DFT results

Task: estimate the r²SCAN result for NbO<sub>2</sub> [P2<sub>1</sub>/c].
Answer: net magnetic moment μ 0.0 μB/atom

Task: estimate the r²SCAN+U result for Ca<sub>2</sub>MnTiO<sub>6</sub> [P2<sub>1</sub>/c].
Answer: net magnetic moment μ 0.0 μB/atom

Q: What does r²SCAN give for MnP-type FeAs [Pnma]?
A: The net magnetic moment μ is 0.0 μB/atom.

Q: What does r²SCAN give for Cr23C6 [Fm-3m]?
A: The net magnetic moment μ is 0.1 μB/atom.

Q: What does r²SCAN give for Y<sub>6</sub>CrSi<sub>2</sub>S<sub>14</sub> [P1]?
A: The net magnetic moment μ is 0.0 μB/atom.

Q: What does r²SCAN+U give for MgMn<sub>5</sub>O<sub>8</sub> [I-4m2]?
A: The net magnetic moment μ is 0.4 μB/atom.

Task: estimate the r²SCAN+U result for Zn2FeSbO6 [R3].
Answer: net magnetic moment μ 0.0 μB/atom

Task: estimate the r²SCAN result for Sr<sub>6</sub>AlRu<sub>2</sub>O<sub>12</sub> [C2/m].
Answer: net magnetic moment μ 0.0 μB/atom

Q: What does r²SCAN+U give for SrNi<sub>2</sub>(PO<sub>4</sub>)<sub>2</sub>·2H<sub>2</sub>O [C2/m]?
A: The net magnetic moment μ is 0.0 μB/atom.

Task: estimate the r²SCAN+U result for YCu<sub>3</sub>V<sub>4</sub>O<sub>12</sub> [C2/m].
Answer: net magnetic moment μ 0.1 μB/atom

Q: What does r²SCAN give for YbH<sub>2</sub> [Fm-3m]?
A: The net magnetic moment μ is 0.0 μB/atom.

Task: estimate the r²SCAN+U result for UB<sub>4</sub>O<sub>8</sub> [C2/c].
Answer: net magnetic moment μ 0.2 μB/atom

Task: estimate the r²SCAN result for Rb<sub>3</sub>CuF<sub>6</sub> [I4/m].
Answer: net magnetic moment μ 0.0 μB/atom

Task: estimate the r²SCAN+U result for SnMo(PO4)2 [C2/m].
Answer: net magnetic moment μ 0.0 μB/atom

Q: What does r²SCAN give for CaRuO<sub>4</sub> [I4<sub>1</sub>/amd]?
A: The net magnetic moment μ is 0.0 μB/atom.

Q: What does r²SCAN+U give for Bi2FeTiO6 [P1]?
A: The net magnetic moment μ is 0.0 μB/atom.

Task: estimate the r²SCAN result for Eu<sub>2</sub>BN<sub>2</sub>Br [R-3m].
Answer: net magnetic moment μ 2.3 μB/atom

Q: What does r²SCAN+U give for Rb<sub>2</sub>LiVCl<sub>6</sub> [C2/m]?
A: The net magnetic moment μ is 0.2 μB/atom.

Q: What does r²SCAN+U give for Ba<sub>4</sub>FeRuO<sub>8</sub> [Cmmm]?
A: The net magnetic moment μ is 0.0 μB/atom.

Task: estimate the r²SCAN+U result for VAs<sub>2</sub>O<sub>7</sub> [P2<sub>1</sub>].
Answer: net magnetic moment μ 0.0 μB/atom

Task: estimate the r²SCAN+rVV10 result for FeTe [Cmme].
Answer: net magnetic moment μ 0.0 μB/atom

Task: estimate the r²SCAN result for Ba<sub>2</sub>Gd(BO<sub>3</sub>)<sub>2</sub>Cl [P2<sub>1</sub>/m].
Answer: net magnetic moment μ 0.0 μB/atom

Task: estimate the r²SCAN+U result for K3FeO3 [C2/m].
Answer: net magnetic moment μ 0.0 μB/atom

Q: What does r²SCAN+U give for Sr<sub>2</sub>MnHfO<sub>6</sub> [I4/m]?
A: The net magnetic moment μ is 0.0 μB/atom.

Q: What does r²SCAN+U give for Sr<sub>4</sub>Fe<sub>3</sub>MoO<sub>12</sub> [P4/mmm]?
A: The net magnetic moment μ is 0.2 μB/atom.

Q: What does r²SCAN give for V3Te4 [C2/m]?
A: The net magnetic moment μ is 1.0 μB/atom.

Q: What does r²SCAN give for Al3Sn(BO3)4 [R32]?
A: The net magnetic moment μ is 0.0 μB/atom.

Task: estimate the r²SCAN+rVV10 result for MnPt3O8 [R-3m].
Answer: net magnetic moment μ 0.0 μB/atom

Q: What does r²SCAN+rVV10 give for Rb<sub>2</sub>MnP<sub>2</sub>S<sub>6</sub> [P2<sub>1</sub>/c]?
A: The net magnetic moment μ is 0.0 μB/atom.

Q: What does r²SCAN+U give for huanghoite (BaCe(CO<sub>3</sub>)<sub>2</sub>F)?
A: The net magnetic moment μ is 0.1 μB/atom.

Task: estimate the r²SCAN+U result for Fe<sub>15</sub>O<sub>16</sub> [P1].
Answer: net magnetic moment μ 0.1 μB/atom

Q: What does r²SCAN give for Y<sub>3</sub>RuO<sub>6</sub> [R-3]?
A: The net magnetic moment μ is 0.1 μB/atom.